DFT results

Within TPSS, orthorhombic BeMg6S8Zn (Amm2, orthorhombic) is found to have a computed energy band gap of 3.53 eV.
Within optB88-vdW, a rhenium substitutional on magnesium (Re_Mg) in MgO3Si post-perovskite (with 16.7% rhenium) is found to have a total magnetization of the cell of 1 μB and a maximum local spin moment of 0.862 μB.
Within GGA-PBEsol, neutral antisite gallium on the rhodium sublattice (Ga_Rh) (5-fold site) in tetragonal GaGe4Rh3Y2 (P-4m2, tetragonal) (supercell size: 30 atoms) is found to have a density of states N(E) averaged over approximately EF ± 0.4 eV of 0.404 states/eV per atom.
An antimony substitutional on arsenic (Sb_As) in rhombohedral AsBiSe3 (R3m, rhombohedral) (substituted fraction x = 1/7) was studied in PBE0 (remark: doubtful: the cells may differ in a second way, such as a distortion that only some of them made, so their differences needn't come from the stated change), where its computed largest energy gap near the Fermi level equals 1.704 eV and its computed E_LUMO − E_HOMO equals 1.704 eV.